First-principles data

We ran RPBE on the Mn-doped (11-22)[1-100] symmetric tilt grain boundary in hcp Ru (1.06 solute atoms per nm²) (remark: the same calculation in r2SCAN missed its lab check; the functionals disagree on the sign) and found that its segregation energy from its most stable site in bulk Ru (negative if bound) (most stable site) is -0.08 eV.